Nb2SC MAX phase(11-20) surface, 6.5 Å film by DFT (r2SCAN) → electronic density of states near the Fermi level (within about 0.2 eV) 0.738 states/eV per atom
Ga2AlP2As(010) surface (space group Imm2), 7.8 Å film by DFT (r2SCAN) → VBM depth below vacuum 5.60 eV
GaAl5As6 (space group C2/m) by DFT (PBE) → lattice parameter along the a axis 13.76 Å, cell length b 3.782 Å, lattice parameter c 8.937 Å
NiAs-type SnCu (space group P63/mmc) by DFT-LDA → electronic density of states near the Fermi level (within about 0.4 eV) 0.303 states/eV per atom
Ta3CN2 (space group Amm2) by DFT (r2SCAN) → lattice parameter along the a axis 5.859 Å, cell length b 9.057 Å, lattice parameter c 5.281 Å, D_calc 13.82 g/cm3, average nearest-neighbor distance ⟨dNN⟩ 2.089 Å, closest atom–atom distance 2.039 Å
W2B (space group I4/mcm), molybdenum on the tungsten site (MoW), under -2% of biaxial strain in the (001) plane, 1 in 16 by DFT (PBE) → lattice parameter along the a axis 5.470 Å, lattice parameter c 4.885 Å, average distance from the impurity site to the 15 nearest atoms 2.756 Å, atomic volume change ΔΩ/Ω0 -0.066 %
Ag3Al (space group I4/mmm) by DFT (PBEsol) → lattice parameter along the a axis 3.982 Å, lattice parameter c 8.169 Å, D_calc 8.990 g/cm3, average nearest-neighbor distance ⟨dNN⟩ 2.816 Å, closest atom–atom distance 2.816 Å; vs experiment: Ag3Al (Mn type (cP20), P4332): density = 8.7 g/cm³
CsCl-type TaMo by DFT-LDA → ΔH_mix from the Im-3m end members Mo and Ta -193.8 meV per atom
Cd6S3SeTe2 (space group P3m1), indium on the cadmium site (InCd) (site 6 of 6), 1 in 18 by DFT-LDA (remark: doubtful) → net spin magnetic moment per cell 0.357 μB, max. atomic spin moment ms 0.043 μB
hexagonal Na3P(0001) surface, 8.8 Å film by DFT (r2SCAN) (remark: doubtful: it includes the strain energy of another functional's geometry) → specific surface energy 0.38 J m⁻²
Sb4SSe3Te2 (space group Cm), atomically thin sheet, 2 layers by r2SCAN+D3(BJ) → computed Eg^dir 0.502 eV
cristobalite-type BAsO4, neutral arsenic vacancy (VAs), 30-atom cell by DFT (PBE) → net spin magnetic moment per cell 1 μB, max. atomic spin moment ms 0.233 μB